First-principles data

[HSE06] rhombohedral In2Zn2CdO6 (R3m): E_form = -1.41 eV/atom
[PBEsol] cubic SnPtScLi (F-43m): E_form = -0.96 eV/atom
[LDA] tetragonal AlInZr2C (P4/mmm): E_form = -0.43 eV/atom
[RPA@r2SCAN] hexagonal NiPdV (P-6m2): E_form = -0.15 eV/atom
[r2SCAN+D3(BJ)-ATM] LiAl2NbO6 (R3) (remark: doubtful: it includes the strain energy of another functional's geometry): E_form = -2.99 eV/atom
[LDA] rhombohedral GaIn4N2Sb3 (R3m) (remark: doubtful: it includes the strain energy of another functional's geometry): E_form = 0.19 eV/atom
[PET-MAD-S 1.6 (machine-learned potential)] B19 CdAu (Pmma): E_form = -0.21 eV/atom; vs measured: CdAu (phase not stated): formation enthalpy = -9.28 kcal/mol, or -0.201 eV/atom (298.15 K)
[LDA] trigonal Lu2CN2O2 (P-3m1) (remark: doubtful: it includes the strain energy of another functional's geometry): E_form = -2.41 eV/atom
[r2SCAN] Sc2SeP (R-3m): E_form = -1.87 eV/atom
[PBEsol] orthorhombic CuZnSr3O5 (Imm2): E_form = -2.10 eV/atom
[AM05] monoclinic ordered Ru5Si0.5Ge0.5 (C2/m) (remark: doubtful: it includes the strain energy of another functional's geometry): E_form = 0.02 eV/atom
[r2SCAN] tetragonal InPtY2 (P4/mmm): E_form = -0.96 eV/atom
[optB88-vdW] rhombohedral ordered Sn0.5Si0.125Ge0.375 (R3m): E_form = 0.10 eV/atom
[r2SCAN+rVV10] tetragonal TaRhO4 (I41md): E_form = -2.22 eV/atom
[PET-OMAD-S (machine-learned potential)] tetragonal RhCaGe3 (I4mm): E_form = -0.60 eV/atom
[PBEsol] Co4Ni (Immm): E_form = 0.01 eV/atom
[r2SCAN] tetragonal Ti2Ta2GeSi (P4mm): E_form = -0.54 eV/atom
[OFR2] orthorhombic Bi4O4TeS (Cmmm): E_form = -0.98 eV/atom
[vdW-DF-C09] Sr2LaFe3O9 (P-3m1) (remark: doubtful: it includes the strain energy of another functional's geometry): E_form = -2.62 eV/atom
[MACE-MPA-0 (machine-learned potential)] triclinic Rb3CsH4Se4 (P1) (remark: doubtful: it relaxed to a cell whose proportions differ from the given one's by over 8%): E_form = -0.74 eV/atom
[HSE06] rhombohedral Lu4Sr3O9 (R3): E_form = -3.31 eV/atom
[MS-PBEl] orthorhombic Mg2Be2STe3 (Pmm2): E_form = -0.73 eV/atom
[r2SCAN+D3(BJ)] orthorhombic InZn2Ti3 (Cmmm): E_form = -0.27 eV/atom
[PBEsol] trigonal HfLiCsF6 (P312) (remark: doubtful: two programs disagree under PBEsol): E_form = -3.44 eV/atom
[PBEsol] PdZn7 (Fm-3m): E_form = -0.16 eV/atom
[HSE06] rhombohedral CrV4 (R-3m): E_form = 0.15 eV/atom
[PBEsol] trigonal Al3GaB2Sb6 (P3m1): E_form = 0.20 eV/atom
[HSE06] rhombohedral Sn2Ge2SSe3 (R3m): E_form = -0.26 eV/atom
[PET-OMAD-S (machine-learned potential)] hexagonal YPdAl (P-62m): E_form = -0.88 eV/atom
[PBEsol] cubic TaHf3As (Pm-3m): E_form = 0.40 eV/atom
[LDA] Ti6PdPb (Pm-3): E_form = -0.28 eV/atom
[r2SCAN] full-Heusler Fe2MnGe (remark: doubtful): E_form = 0.07 eV/atom